Q: What does r2SCAN+rVV10 give for Ag16Zn8Sn7VTe8S24 (Cm)?
A: The largest atomic moment is 1.17 μB, the magnetisation is 0.00 T and the lead of parallel spins over the best other order is -1 meV per magnetic atom.

Task: estimate the r2SCAN result for ZrTiSb (I4/mmm).
Answer: largest atomic moment 0.57 μB, magnetisation 0.00 T, size of the spin polarisation at Fermi level 0.00 % and lead of parallel spins over the best other order -11 meV per magnetic atom

Task: estimate the r2SCAN result for Zr2Rh3Pd3 (Pmmm) (remark: the magnetic order is undecided).
Answer: largest atomic moment 0.33 μB, magnetisation 0.10 T, size of the spin polarisation at Fermi level 9 % and lead of parallel spins over the best other order 4 meV per magnetic atom

Q: What does r2SCAN give for Gd4Al4O11 (Pm)?
A: The largest atomic moment is 6.88 μB, the magnetisation is 0.00 T and the lead of parallel spins over the best other order is -3 meV per magnetic atom.

Task: estimate the r2SCAN result for Bi2IrO6 (P42/mnm).
Answer: largest atomic moment 0.60 μB, magnetisation 0.00 T, size of the spin polarisation at Fermi level 0.00 % and lead of parallel spins over the best other order -20 meV per magnetic atom

Task: estimate the PBEsol result for Ca3Pt2Ga (Fd-3m).
Answer: largest atomic moment 0.05 μB, magnetisation 0.04 T and size of the spin polarisation at Fermi level 7 %

Q: What does r2SCAN give for U2Pt3Al (C2/m)?
A: The largest atomic moment is 2.14 μB, the magnetisation is 0.00 T, the size of the spin polarisation at Fermi level is 0.00 % and the lead of parallel spins over the best other order is -8 meV per magnetic atom.

Task: estimate the r2SCAN result for AlCr2S4 (Fd-3m) (remark: the magnetic order is undecided).
Answer: largest atomic moment 3.08 μB, magnetisation 0.63 T, size of the spin polarisation at Fermi level 85 % and lead of parallel spins over the best other order 0.0 meV per magnetic atom